Computed values

We ran r²SCAN+rVV10 on a Pca2_1 Hf0.5Zr0.5O2(001) ferroelectric capacitor with Si-terminated CoSi2(001) electrodes under short-circuit boundary conditions (10 cation planes thick, ordered alloy, fluorite-type CoSi2 strained to fit the film, abrupt single-domain model, polarization counted from cubic fluorite, at the interface that the polarization points toward) (remark: not checked against measurements; the electrode is strained by up to 5.1%) and found that its area-normalised count of contacts from film zirconium to electrode silicon is 15.1 per nm², its minimum Zr(film)–Si(electrode) interatomic distance d_min is 2.82 Å and its average contact length d_avg from zirconium in the film to silicon in the electrode is 2.93 Å.